MoNiSi (space group Pnma)
functional: r²SCAN
weight gain in the first step of sulfur uptake: 26.3 %

TaMnCo₄ (space group F4̄3m)
functional: r²SCAN
weight gain in the first step of sulfur uptake: 18.1 %

ScCu₂As₂ (space group P3̄m1)
functional: r²SCAN
weight gain in the first step of sulfur uptake: 14.9 %